DFT results

| crystal | space group | method | remark | net magnetic moment [μB/atom] |
|---|---|---|---|---|
| Si5C2N4 | Cm, monoclinic | DFT-HSE06 | - | 0.00 |
| manganese ruthenium gallium germanide MnRu4Ga2Ge6 | I4122, tetragonal | DFT-r2SCAN | - | 0.00 |
| AgTaS2 | P63/mmc | r2SCAN+rVV10 | - | 0.00 |
| Lu2CrTaO7 | P4122 | r2SCAN+U | the magnetic order is undecided | 0.27 |
| HgPb intermetallic | P63/mmc, hexagonal | DFT-r2SCAN | - | 0.00 |
| FeAlBP3O12 | P-3, trigonal | r2SCAN+U | the magnetic order is undecided | 0.00 |
| LaRhPdSn2 | P21/m | DFT-r2SCAN | - | 0.00 |
| vanadium rhenium nitride V5ReN3 | Cm, monoclinic | DFT-r2SCAN | - | 0.00 |